Simulation summary

| crystal | space group | case | method | mean atomic volume [Å^3/atom] |
|---|---|---|---|---|
| InBSb2 | P3m1 | at 4.5 GPa | DFT-PBE | 24 |
| Pb2Bi2Se5 | P-3m1 | - | DFT (LDA) | 27 |